{"formula": "KCsAs₂O₄", "sg": "C2, monoclinic", "xc": "LDA", "remark": "doubtful", "electron effective mass m* [m₀]": 1.18}
{"formula": "GaInS₂", "sg": "P3m1, trigonal", "xc": "HSE06+D3(BJ)", "electron effective mass m* [m₀]": 0.20}
{"formula": "Zn₄SeS₃Cl₄", "sg": "P1, triclinic", "xc": "TASK", "electron effective mass m* [m₀]": 1.07}
{"formula": "TaHfLuO₆", "sg": "P4₂nm, tetragonal", "xc": "r²SCAN", "electron effective mass m* [m₀]": 1.69}
{"formula": "TlRb₂PO₄", "sg": "I4̄2m, tetragonal", "xc": "AM05", "electron effective mass m* [m₀]": 1.94}
{"formula": "CuK₄CsO₂Se", "sg": "P4/mmm, tetragonal", "xc": "r²SCAN", "electron effective mass m* [m₀]": 0.77}
{"formula": "Zn₂Mg₂Na₄SbAs₃", "sg": "Fmm2, orthorhombic", "xc": "r²SCAN", "electron effective mass m* [m₀]": 0.08}
{"formula": "HgCd₂Mg₂SeTe₄", "sg": "Cm, monoclinic", "xc": "GGA-PBEsol", "electron effective mass m* [m₀]": 0.09}
{"formula": "Ag₂MgSiS₄", "sg": "I4̄, tetragonal", "xc": "HSE", "electron effective mass m* [m₀]": 0.25}
{"formula": "ScSbSe₃", "sg": "P2₁/m, monoclinic", "xc": "r²SCAN", "electron effective mass m* [m₀]": 0.68}
{"formula": "CuCd2GaS4", "sg": "I-4", "xc": "PBEsol+U", "electron effective mass m* [m₀]": 0.13}
{"formula": "AlGa₃Sb₂As₂", "sg": "Pmm2, orthorhombic", "xc": "TASK", "electron effective mass m* [m₀]": 0.15}
{"formula": "Ti₂HfO₆", "sg": "Cm, monoclinic", "xc": "MVS", "remark": "doubtful", "electron effective mass m* [m₀]": 1.95}
{"formula": "Ga₂In₂S₃Se", "sg": "R3m, rhombohedral", "xc": "rev-vdW-DF2", "electron effective mass m* [m₀]": 0.14}
{"formula": "SrGe2Br5Cl", "sg": "Cm", "xc": "AM05", "remark": "doubtful", "electron effective mass m* [m₀]": 0.71}
{"formula": "Al₂Cs₂Se₃S", "sg": "Pm, monoclinic", "xc": "r²SCAN", "electron effective mass m* [m₀]": 0.35}
{"formula": "Hf2ZrS3Se3", "sg": "P3m1", "xc": "GLLB-SC", "electron effective mass m* [m₀]": 0.62}
{"formula": "In₂MgSe₂S₂", "sg": "P1, triclinic", "xc": "r2SCAN+D3(BJ)", "electron effective mass m* [m₀]": 0.23}
{"formula": "AuBa₂O₂F", "sg": "R3̄m, rhombohedral", "xc": "r²SCAN", "remark": "doubtful: two programs disagree under PBEsol", "electron effective mass m* [m₀]": 0.74}
{"formula": "Lu2TaNbSe8", "sg": "P2", "xc": "BEEF-vdW", "remark": "doubtful", "electron effective mass m* [m₀]": 1.26}
{"formula": "Bi₂Sr₃Se₆", "sg": "R3̄m, rhombohedral", "xc": "LDA", "electron effective mass m* [m₀]": 0.22}
{"formula": "Ta₂Mg₂O₇", "sg": "C2/m, monoclinic", "xc": "SCAN+rVV10", "electron effective mass m* [m₀]": 1.72}
{"formula": "InGa₃Zn₂O₈", "sg": "R3̄m, rhombohedral", "xc": "LDA", "electron effective mass m* [m₀]": 0.22}
{"formula": "HgBa₂O₂Cl₂", "sg": "C2/m, monoclinic", "xc": "r2SCAN+D3(BJ)", "electron effective mass m* [m₀]": 0.63}